Computed values

Task: estimate the GGA-PBE result for Pd6Ga2Si (P-62m).
Answer: shear modulus 34.9 GPa and Young's modulus 97 GPa

Task: estimate the r²SCAN result for HoO(OH) (Pmn21) (remark: 4f moments left out).
Answer: magnetic moment 0.00 μB per atom

Q: What does GGA-PBE give for V5W7Os4 (P2)?
A: The volume is 14.9 Å³ per atom.

Task: estimate the r²SCAN result for Mn2SnSe4 (Cmmm).
Answer: formation energy -0.70 eV per atom

Task: estimate the r²SCAN result for HgIn(CO3)2 (R-3).
Answer: density 5.53 g/cm³, energy above competing phases 57 meV/atom and cohesive energy 4.80 eV/atom

Task: estimate the r²SCAN result for Mn3Fe8SiS16 (P-4m2).
Answer: volume 18.1 Å³ per atom

Task: estimate the r²SCAN+U result for Rb4MnF6 (P4/mmm).
Answer: largest atomic moment 4.20 μB, magnetisation 0.00 T and lead of parallel spins over the best other order -29 meV per magnetic atom

Q: What does G0W0@r²SCAN (with r²SCAN's spin-orbit coupling added) give for alpha-PbF2?
A: The calculated least direct gap by G0W0 with spin-orbit coupling is 6.63 eV and the calculated excess of the least direct gap over the band gap by G0W0 with spin-orbit coupling is 0.31 eV.